When cesium gold germanide (Cs3AuGe4) [Pmmn] (+2.4% biaxial strain in (001), no Poisson relaxation) is calculated with r²SCAN, the mean electron effective mass is 0.68 m_e.
We ran HSE on K2Sb2SSe3 [P1] (at 6 gigapascals) and found that its mean electron effective mass is 0.30 m_e.
We ran r²SCAN on Sr5N2Se2 [C2/m] and found that its mean electron effective mass is 0.28 m_e.
We ran HSE06+D3 on N [P63/mmc] (at 1.5 GPa) and found that its mean electron effective mass is 1.34 m_e.
We ran r²SCAN on GaAu2AsSe4 [I-4] and found that its mean electron effective mass is 0.28 m_e.
We ran DFT-LDA on Ba3SiS [Imma] (remark: doubtful: the gap is so narrow that the bands may be inverted) and found that its mean electron effective mass is 0.49 m_e.
When cadmium manganese selenide (CdMnSe2) [R3m] is calculated with r²SCAN (remark: not the ground state), the mean electron effective mass is 0.09 m_e.
We ran r²SCAN on Cd6SSe2Te3 [Pmm2] and found that its mean electron effective mass is 0.10 m_e.
We ran DFT-LDA on Sn2TeSe6 [P-31m] (remark: doubtful: the gap is so narrow that the bands may be inverted) and found that its mean electron effective mass is 0.39 m_e.
We ran GGA-PBEsol on Cs2SiS3 [C2/m] (+1% [100] uniaxial strain) and found that its mean electron effective mass is 1.43 m_e.
When aluminum indium chloride (AlInCl6) [C2/c] is calculated with rev-vdW-DF2, the mean electron effective mass is 0.76 m_e.
When CN6O [Pnma] is calculated with DFT-LDA (remark: doubtful: the differences between the cells may be largely numerical noise or rounding), the mean electron effective mass is 3.09 m_e.
When CsCl-type strontium oxide (at 5 gigapascals) is calculated with r²SCAN, the mean electron effective mass is 0.49 m_e. Experimentally, SrO (Fm-3m) at ambient pressure has an electron mass of 0.77 m_e (polaron, Hall mobility).
We ran r2SCAN+D3(BJ) on C9H8BrNO [P-1] and found that its mean electron effective mass is 2.65 m_e.
When LiIn2Te3I [Cm] is calculated with HSE, the mean electron effective mass is 0.24 m_e.
When AgCaTeF [P4/nmm] is calculated with GGA-PBEsol, the mean electron effective mass is 0.21 m_e.
We ran r²SCAN on yttrium gallium nitride (YGaN2) [P3m1] (at 3 gigapascals) and found that its mean electron effective mass is 0.16 m_e.
When In2CuSbSe2 [I-4m2] is calculated with HSE (remark: doubtful: the gap is so narrow that the bands may be inverted), the mean electron effective mass is 0.04 m_e.
When C2Cl4N3P [Cmcm] (at 2 gigapascals) is calculated with HSE06+D3, the mean electron effective mass is 2.87 m_e.
We ran GGA-PBEsol on SnHgZn2S4 [I-42m] (-1% biaxial strain in the (001) plane) (remark: doubtful) and found that its mean electron effective mass is 0.61 m_e.
When SrBa3Ge2O6 [P-3m1] (+2% isotropic strain within the (10-10) plane) is calculated with GGA-PBEsol (remark: doubtful), the mean electron effective mass is 0.97 m_e.
We ran GLLB-SC on sodium indium hafnium fluoride (NaInHfF6) [P312] (remark: doubtful) and found that its mean electron effective mass is 0.93 m_e.
When CoMg2As2O8 [P-1] is calculated with r²SCAN (remark: doubtful), the mean electron effective mass is 1.57 m_e.
When C10H12N2O8S2 [P-1] is calculated with HISS (remark: doubtful), the mean electron effective mass is 4.56 m_e.
We ran GGA-PBEsol on MnTiHfSr3O9 [P3m1] (at the lattice parameters of Ba3HfTiMnO9) (remark: doubtful) and found that its mean electron effective mass is 0.78 m_e.
We ran r²SCAN on Mg7CdS6Se2 [P3m1] (+3% isotropic strain within the (0001) plane) and found that its mean electron effective mass is 0.30 m_e.
We ran DFT-LDA on As4S2TeSeCl4 [Cm] and found that its mean electron effective mass is 0.49 m_e.
We ran HLE16 on indium gallium phosphide (In2Ga5P7) [R3m] and found that its mean electron effective mass is 0.14 m_e.
We ran r²SCAN on Al7As4Sb3 [R3] (+1.6% [0001] uniaxial strain) and found that its mean electron effective mass is 0.33 m_e.
We ran GGA-PBEsol on calcium ferrite-type CaAl2O4 [Pnma] (at 12 GPa) and found that its mean electron effective mass is 0.80 m_e.
When MgPbPF [P4/nmm] is calculated with GLLB-SC, the mean electron effective mass is 0.42 m_e.
We ran HLE16 on Al6S2OSe6 [Imm2] and found that its mean electron effective mass is 0.40 m_e.